compound, symmetry, case, theory, remark, result
theta-Al₂O₃, C2/m, "(v_Al + Ga_Al) complex, charge -2, spin 1/2, on the Al site with 4 O at a mean 1.77 Å and the Al site with 4 O at a mean 1.77 Å, about C1 symmetry, nucleus: O with 2 Al at 1.89 to 1.90 Å, with the most spin", r²SCAN on HSE06 geometries, -, nuclear quadrupole coupling constant of ¹⁷O -14.8 MHz; spin density integrated over the atom's Voronoi cell 0.859 electrons
o-HfO₂, Pca2₁, "(Si_Hf + Si_Hf) complex, charge +1, spin 1/2, about C1 symmetry, nucleus: O with 1 Si at 1.65 Å and 2 Hf at 2.17 to 2.31 Å, 2.53 Å from the atom with the most spin", r²SCAN on HSE06 geometries, "a lower, rearranged state exists; the electron may be partly the host's own", nuclear quadrupole coupling constant of ¹⁷O -4.18 MHz; spin density integrated over the atom's Voronoi cell 0.079 electrons
monoclinic O₂Zr, -, "(Oᵢ + Nb_Zr) complex, charge 0, spin 1/2, about C1 symmetry, nucleus: O with 3 Zr at 2.06 to 2.12 Å, 4.41 Å from the atom with the most spin", r²SCAN on HSE06 geometries, this charge is never the stable one, nuclear quadrupole coupling constant of ¹⁷O -0.68 MHz; spin density integrated over the atom's Voronoi cell 0.022 electrons
ordered Hf₀.₅Zr₀.₅O₂, Pc, "(Y_Zr + F_O) complex, polar orthorhombic phase, Hf and Zr in alternate (001) planes, charge +1, spin 1/2, on the O site with 1 Hf and 2 Zr at a mean 2.11 Å, about C1 symmetry, nucleus: O with 2 Hf at 2.12 to 2.17 Å, 1 Y at 2.37 Å and 1 O at 2.39 Å, with the most spin", r²SCAN on HSE06 geometries, "a lower, rearranged state exists", nuclear quadrupole coupling constant of ¹⁷O -9.47 MHz; spin density integrated over the atom's Voronoi cell 0.581 electrons
HfSiO4, I41/amd, "Co on Hf's site, charge -2, spin 3/2, about Cs symmetry, nucleus: O with 1 Si at 1.61 Å, 1 Co at 2.15 Å and 1 Hf at 2.16 Å, 2.15 Å from the atom with the most spin, mean of 2 alike", r²SCAN on HSE06 geometries, "the sign means little, as η is near 1", nuclear quadrupole coupling constant of ¹⁷O 2.66 MHz